DFT results

MeOH adsorbed on Si(111), with one OH on each top Si atom, associative (non-dissociative) adsorption at 0.87 nm⁻² by r²SCAN+rVV10 (remark: an idealized termination) -> H-bond distance (shortest), adsorbate O-H donor, H···O acceptor 1.68 Å, largest-magnitude change in O-H bond length on adsorption (signed) 0.028 Å, largest-magnitude change in C-O bond length on adsorption (signed) 0.009 Å, largest-magnitude change in C-H bond length on adsorption (signed) -0.007 Å